First-principles data

silicon-I, vacancy complexed with C on a lattice site, charge +1, spin 1/2, about C3v symmetry, nucleus: Si with 4 Si at 2.35 to 2.36 Å, 5.55 Å from the atom with the most spin, mean of 3 alike by HSE06 hybrid DFT (remark: sensitive to the k-mesh) → local spin population from Voronoi analysis 0.013 electrons, net s-electron spin within the atom's projector augmented-wave sphere 0.001 electrons, atomic p spin population ρp (PAW sphere) 0.005 electrons
sinoite (disilicon dinitride oxide), Fe dopant on a Si site, charge 0, spin 2, about C1 symmetry, nucleus: Si with 1 O at 1.62 Å and 3 N at 1.71 to 1.73 Å, 2.98 Å from the atom with the most spin by DD-PBE0 on HSE06 geometries → local spin population from Voronoi analysis 0.010 electrons
monoclinic hafnium oxide [P21/c], N dopant on an O site complexed with a Mg dopant on a Hf site, charge +2, spin 1/2, on the O site with 3 Hf at a mean 2.08 Å, about C1 symmetry, nucleus: Hf with 7 O at 2.07 to 2.26 Å, 3.31 Å from the atom with the most spin by r²SCAN on HSE06 geometries → local spin population from Voronoi analysis 0.010 electrons
α-quartz silica, Ga dopant on a Si site, charge +1, spin 1, about C1 symmetry, nucleus: Si with 4 O at 1.58 to 1.69 Å, 1.69 Å from the atom with the most spin, the higher in isotropic coupling's size of 2 such by PBEsol on HSE06 geometries (remark: HSE06, which gave the structure, may spread the hole too far) → local spin population from Voronoi analysis -0.009 electrons